Simulation summary

## monoclinic HfO2, Cu-La pair (Cu(i)–La(Hf)), spin state with total moment 0 μB for defect charge 0 and 1 μB for defect charge -1, metastable form of the defect at charge 0
DD-r2SCAN results
remark: one charge is never the lowest (negative U); such values missed their lab check
E(q = 0, Req of q = -1) − E(q = 0, Req of q = 0): 1.35 eV
SHR in charge state 0, from the geometry of charge state -1: 35
effective phonon energy at charge 0, 0/-1 configuration coordinate: 34 meV
effective phonon energy at charge -1, 0/-1 configuration coordinate: 30 meV

## bare Si(100) slab with p(2×2) dimer buckling, W atom (in Cl3W; bonded to 3 Cl, and to 4 Si of the surface) of reacted WCl5 (split into Cl3W (on Si) and 2 × Cl (on Si)), θ = 0.85 nm⁻²
HSE06 ΔSCF on r2SCAN+rVV10 geometries results
remark: its lab check passed, but had no case like this; its calibration, in a metal, may not carry over; other products may be lower; less sure, as electrons probably drifted into a level that the hole pulls down; about the mean of a spin-split line; less sure for a transition metal in a compound
binding energy Eb of the tungsten 4f7/2 level with respect to the vacuum level of the surface without adsorbates (calibrated to one measured line): 37.59 eV

## amorphous oxide of In and Ga in the atomic ratio 3:1, In atom (bonded to 6 O; 3.92 Å from the defect) at an O vacancy (charge +2; the missing O was bonded to 4 In; nearest metals In at 2.5 Å, In at 2.6 Å, In at 2.7 Å, In at 2.8 Å and Ga at 2.9 Å)
LAK on r2SCAN geometries results
remark: such values missed their lab check, which had only other elements; a learned potential made the glass
¹¹⁵In C_Q: 157 MHz

## bond scission in SiHI2* yielding SiI2* + H* on Si-terminated Mo3Si(110) after adsorption of an additional 11.8 Si atoms nm⁻², 1.35 nm² of surface per periodic cell
optB88-vdW//rev-vdW-DF2 results
remark: the same calculation in rev-vdW-DF2 missed its lab check on clean surfaces' barriers; the surface itself rearranges; an adsorbed state may be short-lived
reverse reaction barrier with respect to separately adsorbed products: 1.02 eV

## amorphous Ga-Zn oxide (Ga:Zn = 2:1), Ga atom (bonded to 4 O; 3.67 Å from the defect) at interstitial H (charge +1; as a hydroxyl; nearest metals Zn at 2.4 Å, Ga at 2.5 Å, Ga at 2.8 Å, Ga at 2.8 Å and Ga at 2.9 Å)
HSE06 on r2SCAN geometries results
remark: such values missed their lab check; a learned potential made the glass; includes a lasting rearrangement of the glass
⁷¹Ga C_Q: -12.3 MHz

## Rh (No. 225), Mo impurity on the (111) surface, Mo dopant occupying a surface Rh lattice site at the step foot, one dopant per 8.0 Å step length, non-reconstructed (332) vicinal slab, 12.3 Å terraces, close-packed B-step with a triangular microfacet
GGA-PBEsol results
remark: converged only to about 0.04 eV
work function minus that of the bare surface: 0.07 eV

## the reaction SiClF2* → SiF2* + Cl* on Si/Ti-terminated Ti5Si3(0001)
harmonic transition-state theory on RPBE//rev-vdW-DF2 results
remark: the program warned about an electronic state
log10 of the forward rate constant in s⁻¹ at 200 °C: 4.0
log10 of the forward rate constant in s⁻¹ at 300 °C: 5.5
log10 of the forward rate constant in s⁻¹ at 400 °C: 6.5
log₁₀(k_−1/s⁻¹), reverse step, per site with θ = 1 for each reacting adsorbate, T = 300 °C: -2.3

## Ru(0001) with 1 ML of H in fcc sites, C atom (in C8H22N2Si; bonded to 3 H and C; C-C 1.52 Å; one of 5 alike) of reacted SiH2(NHtBu)2 (turned into C8H23N2Si (with H from the slab, on Ru)), θ = 0.63 nm⁻²
r2SCAN on r2SCAN+rVV10 geometries results
remark: other products may be lower; the hole is probably overscreened in this small cell
Bader charge on core-ionised C, counting the hole's positive charge: -1.12 e
adsorbate Bader electron gain in the core-hole state (overstates charge transfer): 0.34

## the aqueous cleavage of the Si-Si bond of SiH(SiH3)2-SiH3 (a cluster model of silicon) by water, 1 further explicit water, in pure water, direct path with no adduct
PBE0-D3(BJ)/SMD//B3LYP-D4 results
remark: this method missed its lab check; a structure keeps a stray imaginary mode
ΔG‡(25 °C, largest rise from reactants or any earlier minimum): 160.5 kJ mol⁻¹
log10 of the per-bond transition state theory rate in s⁻¹ at 25 °C in pure H2O: -15.3

## oxygen vacancy near the a-HfO2/a-InGaZnO4 interface, d_int = 1.1 Å (in a-HfO2, from interface #1)
TASK results
remark: one site in one model; one charge is only metastable; the defect moves or rebonds away from this site; a lower state of another sort isn't counted; a lower structure may be missing; the same calculation in HSE06 missed its lab check
thermodynamic transition level ε(+2/+1) relative to the valence band maximum of amorphous InGaZnO4: 5.15 eV
thermodynamic transition level ε(+2/0) relative to the valence band maximum of amorphous InGaZnO4: 4.28 eV

## ordinary near-interface N atom in the Si3N4/Si(001) system, 0.1 Å into the Si from interface 1, total charge +1, reaction: H in a bond of the channel → H on the interface's N
r2SCAN + harmonic transition-state theory results
remark: one path at one site in one model; the products have a lower arrangement; only H's modes are counted; no tunnelling; not checked against measurements
H/D KIE for the reverse step at 125 °C: 5.0
H/D KIE for the reverse step at 400 °C: 2.6

## α-quartz SiO2, vacancy-C pair (V(O)–C(Si)), spin state with total moment 0 μB for defect charge 0 and 1 μB for defect charge -1, metastable form of the defect at charge 0
r²SCAN results
remark: it has rearranged away from the named sites
generalized coordinate change ΔQ, charge states 0/-1: 3.10 amu^½ Å
max. atomic displacement, 0/-1: 0.33 Å

## the aqueous cleavage of the Si-H bond of Si(SiH3)3-H (a cluster model of silicon) by HF, 4 further explicit waters, etchant at 1 mol/L, associative path
ωB97M-V/SMD//B3LYP-D4 results
remark: this method missed its lab check; the vibrations don't confirm a saddle
ΔG(separated reactants → TS1) for Si-F formation with 2 H transfers at 25 °C: 85.2 kJ mol⁻¹

## wurtzite AlN, vacancy-Si pair (V(Al)–Si(Al)), net magnetization 2 μB (q = 0), 1 μB (q = -1)
HSE06 + one-dimensional multiphonon theory results
remark: the carrier moves to other atoms on the way, and a lower barrier may exist; the carrier changes its orbital on the way; from an extrapolated curve; other routes probably dominate; such values missed their lab check badly, and real capture can be far faster
hole trapping cross-section at 300 K, direct multiphonon mechanism, trap charge -1 before capture: 3.2e-20 cm²
hole trapping cross-section at 150 K, direct multiphonon mechanism, trap charge -1 before capture: 4.1e-20 cm²
hole trapping cross-section at 450 K, direct multiphonon mechanism, trap charge -1 before capture: 4.7e-20 cm²
direct multiphonon rate coefficient for hole capture at T = 300 K into the defect with initial charge q = -1: 2.9e-13 cm³/s
activation energy of the hole capture cross section near 300 K for charge state -1: 0.01 eV

## bare amorphous Al2O3, one impact of a neutral 35 eV Ar atom, perpendicular impact aimed 0.1 Å from the highest Al atom, trajectory 0.10 Å from an Al lying 0.5 Å below the top and 1.69 Å from an O at the top, slab temperature 0 K, depth increasing into the slab from zero at the host's highest atom, negative above it
r2SCAN molecular dynamics results
remark: one trajectory, not a mean; a learned potential made the glass
E_kin of the projectile at 71.3 fs: 1.39 eV
E_kin of the projectile at 95.1 fs: 1.41 eV
E_kin of the projectile at 120.7 fs: 1.40 eV

## Ge(100)-(2×1):H with one H per dimer atom, etch step (*Ge)GeI3 → *GeI + GeI2(g) (GeI2 leaving; once the site has reacted with 2 HI), computational cell spanning 1.28 nm² in the surface plane
transition-state theory on RPBE//r2SCAN+rVV10 results
remark: r2SCAN+rVV10 missed its lab check on barriers
log10 rate constant for passage through the transition state (s⁻¹, T = 25 °C): 4.8
log10 rate constant for passage through the transition state (s⁻¹, T = 250 °C): 8.3
log10 rate constant for passage through the transition state (s⁻¹, T = 600 °C): 10.2

## amorphous oxide of Ga and Zn in the atomic ratio 1:1, Zn atom (bonded to 4 O; 3.15 Å from the defect) at interstitial H (charge -1; as a hydroxyl; nearest metals Ga at 2.5 Å, Zn at 2.6 Å, Zn at 2.8 Å, Zn at 2.8 Å and Ga at 3.1 Å)
r²SCAN results
remark: not checked against measurements; a learned potential made the glass; metals trap two of the electrons; includes a lasting rearrangement of the glass; without the cell's charged background, about 0.2 eV higher per unit of positive charge; with the core hole its sign may differ
initial-state Zn 1s core-level binding energy shift relative to the Zn average in the defect-free film: 0.15 eV
Zn 1s binding energy shift without final-state effects, relative to the same atom in the absence of the defect: 0.13 eV

## amorphous oxide of In and Ga in the atomic ratio 1:1, O atom (bonded to 1 In and 2 Ga at 1.89 to 2.17 Å), pristine structure from quench run 8
r2SCAN with semicore states results
remark: such values missed their lab check; a learned potential made the glass; the sign means little, as η is near 1
¹⁷O quadrupolar coupling constant C_Q: -4.33 MHz

## amorphous mixed oxide of indium, gallium and zinc in the atomic proportions 4:1:1, O atom (bonded to 4 In; 3.25 Å from the defect) at an O vacancy holding two H (charge 0; as two H on metals; the missing O was bonded to 3 In; nearest metals In at 2.1 Å, In at 2.2 Å, In at 2.2 Å, In at 3.0 Å and In at 3.4 Å)
r²SCAN results
remark: not checked against measurements; a learned potential made the glass; with the core hole its sign may differ
initial-state O 1s core-level binding energy shift relative to the O average in the defect-free film: -0.11 eV
O 1s binding energy shift without final-state effects, relative to the same atom in the absence of the defect: 0.02 eV

## B diffusion along the Σ11 (113)[1-10] symmetric tilt grain boundary in bcc Mo
GGA-PBEsol results
remark: the same calculation in r2SCAN missed its lab check
energy of substitutional B relative to the lowest-energy B configuration there: 1.30 eV
relative energy of interstitial B, referenced to the most stable B state there: 0.00 eV

## Li on the Al site at the 180° domain boundary on the (10-10) plane in wurtzite AlN, zigzag inversion domain wall IDB*, defect charge -2, one defect in every 185 Å² of wall plane
LDA on r2SCAN+rVV10 geometries results
remark: not checked against measurements; uncorrected for its images' field, which can attract the wall
Eb to the domain wall (positive if attractive): 0.270 eV
magnitude of the energy change of the defect from one domain to the other: 0.000 eV

## P21/c HfO2 with 6.25% of the cations replaced by Mg, charge-balanced by O vacancies at 3.12% site concentration, lattice-matched to the polar phase's (111) plane under -2% biaxial strain, own minimum-energy orientation, cation disorder from a single Hf30Mg2O62 SQS
GGA-PBEsol results
remark: not checked against measurements; the monoclinic phase is strongly distorted
average clamped static dielectric constant: 20.6
εzz(0) at fixed strain, z along the film normal, long axis ≈55° and twofold axis ≈55° from z, z within its acute angle: 20.3
mean high-frequency relative permittivity: 4.83
minimum principal static dielectric constant (clamped, constant strain): 16.3
intermediate principal value of the clamped static dielectric tensor: 20.4
highest principal static k value at fixed strain: 25.1

## gaseous SiF2(NCO), name: difluoro(isocyanato)silicon
G0W0@ωB97X-D3(BJ)//ωB97X-D3(BJ) results
remark: not checked against measurements
IE of occupied level 1, numbered from the top with degenerate levels merged: 10.1 eV
IE of occupied level 2, numbered from the top with degenerate levels merged: 12.3 eV
IE of occupied level 3, numbered from the top with degenerate levels merged: 12.6 eV
IE of occupied level 4, numbered from the top with degenerate levels merged: 13.0 eV
IE of occupied level 5, numbered from the top with degenerate levels merged: 16.0 eV
IE of occupied level 6, numbered from the top with degenerate levels merged: 16.4 eV

## tantalum boride (TaB2) (No. 191), diffusion of interstitial C, (001) in-plane diffusion, highest-lying saddle configuration, carbon neighboured by 2 B
r²SCAN results
remark: the real crystal is probably full of vacancies, unlike this ideal one
partial charge on carbon from Bader analysis: -2.14 e
QTAIM atomic basin volume of C: 9.7 Å3